{"compound": "clean ruthenium (0001) surface", "system": "tetrakis(dimethylamido)hafnium adsorbed on a full inhibitor layer of benzotriazole (bound by benzotriazole → C6H5N3*; 1.9 per nm²), A = 1.57 nm² per cell", "method": "r2SCAN+rVV10", "remark": "not checked against measurements", "non-dissociative adsorption energy (negative if bound) [eV]": -1.40}
{"compound": "CH2CCHCH adsorbed on Rh(111)", "method": "optB88-vdW//rev-vdW-DF2", "remark": "the same calculation in rev-vdW-DF2 missed its lab check", "reaction energy of formation from gaseous CH4 and gaseous H2 [eV]": 3.48}